Simulation summary

Formula & Symmetry & Theory & Electronic DOS in a window of about ±0.4 eV centered on the Fermi energy [states/eV per atom] \\
\hline
Ti₂Se₃ (titanium selenide) & R3̄, rhombohedral & DFT-r2SCAN & 0.650 \\